First-principles data

* triclinic AgH₂As₃O₉ [P-1, No. 2]: r²SCAN elastic constant (C45) 2.5 GPa, elastic constant (C46) -3.6 GPa, elastic constant (C56) -5.3 GPa
* monoclinic C₂H₈Cl₂N₄NiS₂ [Cc, No. 9]: r²SCAN+rVV10 elastic constant (C46) -0.7 GPa
* monoclinic Ba₃Al₁₀TiO₂₀ [C2/m, No. 12]: r²SCAN elastic constant (C46) 4.6 GPa
* tetragonal GeV₄S₈ [I-4m2, No. 119]: r²SCAN elastic constant (C11) 125 GPa, elastic constant (C12) 25.4 GPa, elastic constant (C13) 39.4 GPa, elastic constant (C33) 116 GPa, elastic constant (C44) 52.9 GPa, elastic constant (C66) 40.1 GPa
* orthorhombic Sr₂YGeS₅ [Cmc2₁, No. 36]: r²SCAN elastic constant (C11) 135 GPa, elastic constant (C12) 30.0 GPa, elastic constant (C13) 25.8 GPa, elastic constant (C22) 64.6 GPa, elastic constant (C23) 33.5 GPa, elastic constant (C33) 58.1 GPa
* C10H14B2Cl4N2O4Pt [P-1]: r²SCAN+rVV10 elastic constant (C45) 6.3 GPa, elastic constant (C46) -6.5 GPa, elastic constant (C56) -7.0 GPa
* tetragonal ScPd₃Al₂ [P4/mmm, No. 123]: r²SCAN elastic constant (C11) 175 GPa, elastic constant (C12) 147 GPa, elastic constant (C13) 114 GPa, elastic constant (C33) 248 GPa, elastic constant (C44) 71.1 GPa, elastic constant (C66) 72.9 GPa
* Ba2SrZn3 [P4/mmm]: r²SCAN elastic constant (C11) 43.3 GPa, elastic constant (C12) 15.7 GPa, elastic constant (C13) 15.5 GPa, elastic constant (C33) 43.8 GPa, elastic constant (C44) 18.6 GPa, elastic constant (C66) 21.0 GPa